Computed values

| crystal | space group | case | theory | remark | result |
|---|---|---|---|---|---|
| Ba₂InNbO₆ (barium indium niobium oxide) | Fm3̄m | niobium-on-indium antisite defect | r²SCAN with HSE06 band edges | further charges may be stable | number of unpaired electrons in the +2 charge state 0.00; number of unpaired electrons in the +1 charge state 1; number of unpaired electrons in the 0 charge state 2; number of unpaired electrons in the -1 charge state 3 |
| BeAs2 | C2/c | Be migration by the vacancy mechanism, path: the easiest that leads in all three directions | r²SCAN on a learned potential's paths | - | migration barrier E_m for 3D percolation 2.20 eV |